Simulation summary

Q: What does GGA-PBEsol give for δ-NbN (remark: doubtful)?
A: The mean Fermi speed is 8.578 10⁵ m/s.

Task: estimate the PBE+D3(BJ) result for VSSe in #156.
Answer: mean Fermi speed 3.116 10⁵ m/s, electron spin polarization in an energy window around EF 9.99 %, GH 38.87 GPa, Hill Young's modulus EH 89.43 GPa, C11 150.7 GPa and C12 12.37 GPa

Q: What does GGA-PBE give for W2CoNi in P4/mmm (remark: not the ground state; doubtful)?
A: The mean Fermi speed is 2.833 10⁵ m/s.

Q: What does GGA-PBE give for PtAgCu2 in P4/mmm (remark: doubtful)?
A: The mean Fermi speed is 8.176 10⁵ m/s.

Q: What does GGA-PBE give for TiNbRu2 in #225?
A: The mean Fermi speed is 3.278 10⁵ m/s.

Task: estimate the vdW-DF-cx result for ZrTiSi2 in Cmmm (remark: doubtful).
Answer: mean Fermi speed 3.765 10⁵ m/s

Task: estimate the r2SCAN+rVV10 result for TiMoN2 in #164 (on the lattice of ZrMoN2).
Answer: mean Fermi speed 3.275 10⁵ m/s

Q: What does GGA-PBE give for SnPb in #225 (on the lattice of SnSb) (remark: doubtful)?
A: The mean Fermi speed is 14.78 10⁵ m/s.

Q: What does revPBE give for NiCoSi in F-43m?
A: The mean Fermi speed is 2.611 10⁵ m/s.

Task: estimate the GGA-PBEsol result for GaSn3 in Fm-3m (at 3 GPa) (remark: doubtful).
Answer: mean Fermi speed 11.15 10⁵ m/s

Q: What does GGA-PBEsol give for Pt3Ag in #65 (-1.5% uniaxial strain along [001]) (remark: doubtful)?
A: The mean Fermi speed is 4.668 10⁵ m/s.

Q: What does WC give for Hg in P6/mmm (+1.6% uniaxial strain along [0001])?
A: The mean Fermi speed is 10.01 10⁵ m/s.